Pb3Mo on amorphous HfO2 by r2SCAN (remark: a learned potential made the glass; this method failed a lab check: effective work function on HfO₂) → metal gate effective work function 4.131 eV
Au$_3$Rh gate electrode on a-ZrO$_2$ by r2SCAN (remark: a learned potential made the glass; this method failed a lab check: effective work function on HfO₂) → metal gate effective work function 4.885 eV
crystalline W3Zr on amorphous ZrO2 by r2SCAN (remark: a learned potential made the glass; this method failed its lab check) → metal gate effective work function 3.581 eV
TlW gate electrode on a-ZrO$_2$ by r2SCAN (remark: a learned potential made the glass; this method failed a lab check: effective work function on HfO₂) → metal gate effective work function 4.078 eV
crystalline Ti3TaC4 on amorphous HfO2 with 4.5 O/nm² between them by r2SCAN (remark: a learned potential made the glass; this method failed its lab check) → metal gate effective work function 3.612 eV
crystalline Cu3Mo on amorphous Al2O3 with 2 O/nm² between them by r2SCAN (remark: a learned potential made the glass; this method failed its lab check) → metal gate effective work function 4.653 eV
crystalline Mo$_3$TaN$_4$ gate electrode on a-HfO$_2$, with 7 O/nm² at the interface by r2SCAN (remark: a learned potential made the glass; this method failed its lab check) → metal gate effective work function 5.532 eV
crystalline CdMo gate electrode on a-ZrO$_2$, with 7 O/nm² at the interface by r2SCAN (remark: a learned potential made the glass; this method failed its lab check) → metal gate effective work function 4.424 eV
crystalline NiOs on amorphous ZrO2 with 2 O/nm² between them by r2SCAN (remark: a learned potential made the glass; this method failed its lab check) → metal gate effective work function 4.719 eV
Hf$_3$Ru gate electrode on a-HfO$_2$ by r2SCAN (remark: a learned potential made the glass; this method failed a lab check: effective work function on HfO₂) → metal gate effective work function 3.385 eV
crystalline AgTi on amorphous HfSiO4 with 2 O/nm² between them by r2SCAN (remark: a learned potential made the glass; this method failed its lab check) → metal gate effective work function 4.012 eV
crystalline MoV gate electrode on a-HfSiO$_4$ by r2SCAN (remark: a learned potential made the glass; this method failed its lab check) → metal gate effective work function 4.238 eV
crystalline Nb$_3$ZrN$_4$ gate electrode on a-ZrO$_2$, with 2 O/nm² at the interface by r2SCAN (remark: a learned potential made the glass; this method failed its lab check) → metal gate effective work function 4.086 eV
largely disordered AlZn gate electrode on a-HfO$_2$, with 4.5 O/nm² at the interface by r2SCAN (remark: a learned potential made the glass; this method failed its lab check) → metal gate effective work function 3.703 eV
Pd3Mn on amorphous HfO2 by r2SCAN (remark: a learned potential made the glass; this method failed a lab check: effective work function on HfO₂) → metal gate effective work function 4.646 eV
crystalline MgNb gate electrode on a-HfSiO$_4$, with 7 O/nm² at the interface by r2SCAN (remark: a learned potential made the glass; this method failed its lab check) → metal gate effective work function 3.597 eV
Mo$_3$Pb gate electrode on a-Al$_2$O$_3$ by r2SCAN (remark: a learned potential made the glass; this method failed a lab check: effective work function on HfO₂) → metal gate effective work function 4.086 eV
largely disordered Al$_3$Hf gate electrode on a-HfSiO$_4$, with 7 O/nm² at the interface by r2SCAN (remark: a learned potential made the glass; this method failed its lab check) → metal gate effective work function 3.612 eV
Sc$_3$Tl gate electrode on a-HfSiO$_4$ by r2SCAN (remark: a learned potential made the glass; this method failed a lab check: effective work function on HfO₂) → metal gate effective work function 3.629 eV
crystalline TiN gate electrode on a-ZrO$_2$, with 7 O/nm² at the interface by r2SCAN (remark: a learned potential made the glass; this method failed its lab check) → metal gate effective work function 4.958 eV
Bi$_3$Lu gate electrode on a-SiO$_2$ by r2SCAN (remark: a learned potential made the glass) → metal gate effective work function 4.173 eV, Φ$_m$ of the separated electrode 3.902 eV, work per unit area to separate the interface without relaxation 0.671 J/m^2
crystalline Hf$_3$Al gate electrode on a-HfSiO$_4$, with 2 O/nm² at the interface by r2SCAN (remark: a learned potential made the glass; this method failed its lab check) → metal gate effective work function 4.052 eV
crystalline Zr$_3$MoC$_4$ gate electrode on a-Al$_2$O$_3$, with 2 O/nm² at the interface by r2SCAN (remark: a learned potential made the glass; this method failed its lab check) → metal gate effective work function 3.756 eV
BiTi gate electrode on a-HfO$_2$ by r2SCAN (remark: a learned potential made the glass; this method failed a lab check: effective work function on HfO₂) → metal gate effective work function 3.707 eV